Computed values

* KMgCdInSe2S2 [#5]: LDA mean atomic volume 26 Å³ per atom
* Al2PSb [#160], at a pressure of 4 GPa: PBEsol (remark: without LO-TO splitting) maximum zone-center phonon frequency (no LO-TO splitting) 446 cm-1